Crystal  Symmetry  System  Functional  Computed smallest direct gap [eV]  experiment
β-GaS  P63/mmc  -  DD-r2SCANH  3.135  smallest direct gap 3.1 eV (hexagonal layered)
tetragonal NaPbTeF  P4/nmm, #129  external pressure of 6 GPa  GGA-PBEsol  1.499  -